We ran r2SCAN+rVV10 on rescaled r2SCAN geometries on C at a vacancy trap site in cubic iridium in Fm-3m (remark: not checked against measurements) and found that its common logarithm of the vacancy content per matrix atom that puts half of the C in C–vacancy complexes at 100 °C is -16.5, its common logarithm of the vacancy content per matrix atom that puts half of the C in C–vacancy complexes at 400 °C is -9.5 and its common logarithm of the vacancy content per matrix atom that puts half of the C in C–vacancy complexes at 800 °C is -6.2. When the bound C–vacancy pair, with the vacancy on the N site, in cubic zirconium nitride in Fm-3m is calculated with r2SCAN+rVV10 on rescaled r2SCAN geometries (remark: not checked against measurements), the common logarithm of the vacancy content per matrix atom that puts half of the C in C–vacancy complexes at 100 °C is -81.8, the common logarithm of the vacancy content per matrix atom that puts half of the C in C–vacancy complexes at 400 °C is -45.1 and the common logarithm of the vacancy content per matrix atom that puts half of the C in C–vacancy complexes at 800 °C is -28.0. We ran PBEsol on rescaled r2SCAN geometries on the bound C–vacancy pair, with the vacancy on the Si site, in cubic ruthenium monosilicide in Pm-3m (remark: not checked against measurements) and found that its common logarithm of the vacancy content per matrix atom that puts half of the C in C–vacancy complexes at 100 °C is -14.1, its common logarithm of the vacancy content per matrix atom that puts half of the C in C–vacancy complexes at 400 °C is -8.1 and its common logarithm of the vacancy content per matrix atom that puts half of the C in C–vacancy complexes at 800 °C is -5.3. When C trapped at a vacancy of Ni in Ni2Al3 in P-3m1 is calculated with PBEsol on rescaled r2SCAN geometries (remark: not checked against measurements), the common logarithm of the vacancy content per matrix atom that puts half of the C in C–vacancy complexes at 100 °C is -14.6, the common logarithm of the vacancy content per matrix atom that puts half of the C in C–vacancy complexes at 400 °C is -8.3 and the common logarithm of the vacancy content per matrix atom that puts half of the C in C–vacancy complexes at 800 °C is -5.4. When C at a vacancy trap site in cubic molybdenum in Im-3m is calculated with r²SCAN (remark: not checked against measurements), the common logarithm of the vacancy content per matrix atom that puts half of the C in C–vacancy complexes at 100 °C is -22.9, the common logarithm of the vacancy content per matrix atom that puts half of the C in C–vacancy complexes at 400 °C is -12.8 and the common logarithm of the vacancy content per matrix atom that puts half of the C in C–vacancy complexes at 800 °C is -8.2. We ran r²SCAN on the bound C–vacancy pair, with the vacancy on the Al site, in cubic trinickel aluminide in Pm-3m (remark: not checked against measurements; run without spin, though r2SCAN would give the crystal moments) and found that its common logarithm of the vacancy content per matrix atom that puts half of the C in C–vacancy complexes at 100 °C is -4.1, its common logarithm of the vacancy content per matrix atom that puts half of the C in C–vacancy complexes at 400 °C is -2.9 and its common logarithm of the vacancy content per matrix atom that puts half of the C in C–vacancy complexes at 800 °C is -2.4. We ran RPBE on C at a vacancy trap site in cubic cobalt in Fm-3m (ferromagnetic) (remark: not checked against measurements) and found that its common logarithm of the vacancy content per matrix atom that puts half of the C in C–vacancy complexes at 100 °C is -2.8, its common logarithm of the vacancy content per matrix atom that puts half of the C in C–vacancy complexes at 400 °C is -1.9 and its common logarithm of the vacancy content per matrix atom that puts half of the C in C–vacancy complexes at 800 °C is -1.6. When the bound C–vacancy pair, with the vacancy on the Al site, in cubic nickel monoaluminide in Pm-3m is calculated with r²SCAN (remark: not checked against measurements; the lone vacancy reconstructs, with one Ni atom moved from its own site to a site of Al), the common logarithm of the vacancy content per matrix atom that puts half of the C in C–vacancy complexes at 100 °C is -17.9, the common logarithm of the vacancy content per matrix atom that puts half of the C in C–vacancy complexes at 400 °C is -9.9 and the common logarithm of the vacancy content per matrix atom that puts half of the C in C–vacancy complexes at 800 °C is -6.3. When the bound C–vacancy pair, with the vacancy on the Co site, in cubic cobalt aluminide in Pm-3m is calculated with r²SCAN (remark: not checked against measurements; run without spin, though r2SCAN would give the crystal moments), the common logarithm of the vacancy content per matrix atom that puts half of the C in C–vacancy complexes at 100 °C is -6.6, the common logarithm of the vacancy content per matrix atom that puts half of the C in C–vacancy complexes at 400 °C is -4.1 and the common logarithm of the vacancy content per matrix atom that puts half of the C in C–vacancy complexes at 800 °C is -3.0. We ran RPBE on rescaled r2SCAN geometries on the bound C–vacancy pair, with the vacancy on the Al site, in cubic ruthenium aluminide in Pm-3m (remark: not checked against measurements; the lone vacancy reconstructs, with one Ru atom moved from its own site to a site of Al) and found that its common logarithm of the vacancy content per matrix atom that puts half of the C in C–vacancy complexes at 100 °C is -14.7, its common logarithm of the vacancy content per matrix atom that puts half of the C in C–vacancy complexes at 400 °C is -8.1 and its common logarithm of the vacancy content per matrix atom that puts half of the C in C–vacancy complexes at 800 °C is -5.1.